According to PET-OMat-S (machine-learned potential), CsKLi2Te2 (P4mm, #99) has an elastic modulus C44 of 6.49 GPa, a Poisson's ratio (Voigt–Reuss–Hill average) of 0.254, an aggregate compressional wave velocity VP of 2.614 km/s, a transverse acoustic velocity vT in polycrystalline form of 1.501 km/s and a ΘD (elastic) of 153.2 K.